Computed values

compound  symmetry  system  functional  remark  result
VNi6Si  P4/mmm  -  LDA  doubtful: the average over energy may be far from the value at the Fermi level itself, and can even change the other way  density of states within about 0.4 eV of the Fermi energy 0.805 states/eV per atom
W3NbSSe7  Pm  neutral Se vacancy defect (site 2 of 7), supercell size: 24 atoms  optB88-vdW  -  density of states within about 0.4 eV of the Fermi energy 0.406 states/eV per atom
Ga3Al3Ti8  C2/m  -  PBEsol  -  density of states within about 0.4 eV of the Fermi energy 0.607 states/eV per atom; modulus of rigidity (Hill average) 100.9 GPa; E_Hill 239.3 GPa; maximum zone-centre vibrational frequency of the computational cell 452.0 cm^-1; mixing energy relative to Ti4Al3 and Ti4Ga3 in the P6/mmm structure -10.62 meV/atom; Hill-averaged Poisson ratio 0.186
Ir2ZrHfSb2  P-42m  -  LAK  -  density of states within about 0.4 eV of the Fermi energy 0.178 states/eV per atom